Calculated properties

Compound	Symmetry	Case	Functional	Remark	Result
Y3CuO6	P-1, No. 2	(110) surface, 5.8-Å-thick slab	HSE06	-	mean nearest-neighbor separation 2.014 angstrom; geometric slab thickness excluding atomic radii 4.628 angstrom; closest atom–atom distance 1.807 angstrom
Mo2Zn9Al3	P-3m1, No. 164	neutral V_Zn (next to 2 Mo and 8 Zn), 42-atom simulation cell, with respect to the elemental phases	PET-OMat-S (machine-learned potential)	-	defect formation enthalpy ΔHf 1.0 eV
TiMo3S4Se4	P3m1, No. 156	-	HSE06+D3(BJ)	doubtful: the average over energy may be far from the value at the Fermi level itself, and can even change the other way	D(E) averaged from about 0.4 eV below to about 0.4 eV above EF 0.052 states/eV per atom
Ir29PtAl6	Cmmm, No. 65	-	HSE06	-	D(E) averaged from about 0.4 eV below to about 0.4 eV above EF 0.630 states/eV per atom
Hf3O	P6322, No. 182	(11-20) surface, 5.5-Å-thick slab	MACE-MPA-0 (machine-learned potential)	-	surface energy σ 2.1 J m⁻²
InAl3AsSb3	Cm, No. 8	(010) surface, 4.3-Å-thick slab	HSE06	-	calculated lowest direct bandgap 2.251 eV
MgZrNi2Bi2	I-42d, No. 122	-	PBEsol	-	polycrystalline shear modulus in the Voigt-Reuss-Hill approximation 55.48 GPa; isotropic Young's modulus in the Voigt–Reuss–Hill (VRH) scheme 140.2 GPa; c11 183.8 GPa; c12 59.30 GPa; c13 55.88 GPa
Ta5VSn2	P-4m2, No. 115	Nb_V, 1/4 substitution	TM	-	D(E) averaged from about 0.4 eV below to about 0.4 eV above EF 1.043 states/eV per atom
HfNb2Si2C5	Cm, No. 8	Fe_Nb (site 2 of 2), 1/6 substitution	PBEsol	-	D(E) averaged from about 0.4 eV below to about 0.4 eV above EF 0.343 states/eV per atom; DOS spin polarization near EF -14.40 %; total spin magnetic moment of the cell 3.351 Bohr magnetons; maximum atom-resolved spin moment 2.452 Bohr magnetons
CuTiO3	P-1, No. 2	N_O (site 3 of 3), 1/18 substitution	N12	-	total spin magnetic moment of the cell 1.001 Bohr magnetons; maximum atom-resolved spin moment 0.490 Bohr magnetons
WFeIr2	P4/mmm, No. 123	-	PBEsol	-	D(E) averaged from about 0.4 eV below to about 0.4 eV above EF 0.696 states/eV per atom
CuAuSn	F-43m, No. 216	-	PBEsol	-	lowest Γ-point phonon frequency excluding acoustic modes (imaginary reported as negative) 105.5 cm^-1